Calculated properties

crystal & system & functional & remark & ¹¹B isotropic HFCC [MHz] & A_dip(¹¹B) (A∥ = A_iso + 2A_dip) [MHz] \\
\hline
c-BN & B-site Co, charge -1, spin 3/2, about Td symmetry, nucleus: B with 4 N at 1.56 to 1.57 Å, 3.61 Å from the atom with the most spin, mean of 6 alike & HSE06 & in a test radical the isotropic part was over 25% off the all-electron value & -0.09 & 0.52 \\